Simulation summary

crystal	space group	case	theory	result
Ag3O	P-31m	-	vdW-DF-cx	near-Fermi-level density of states (DOS, window half-width ≈ 0.4 eV) 0.220 states/eV per atom
Mn2ZnC	R-3m	(11-20) surface, 4.2 Å film	PET-OMat-S (machine-learned potential)	specific surface energy 2.03 J/m2